{"formula": "BaSrCaWO6", "sg": "F-43m, no. 216", "xc": "DD-r²SCANH", "calculated band gap [eV]": 5.1}